compound	case	method	remark	initial-state In 1s core-level binding energy shift relative to the In average in the defect-free film [eV]	initial-state In 1s core-level shift (CLS) from the same atom's binding energy in the pristine structure [eV]
low-density amorphous InGaZnO4 (4.75 g/cm³)	In atom (bonded to 4 O; 3.45 Å from the defect) at interstitial H (charge +1; as a hydroxyl; nearest metals Zn at 2.4 Å, Zn at 2.4 Å, Ga at 2.7 Å, In at 2.9 Å and Zn at 3.4 Å)	r²SCAN	not checked against measurements; a learned potential made the glass; without the cell's charged background, about 0.2 eV higher per unit of positive charge; with the core hole its sign may differ	0.21	0.10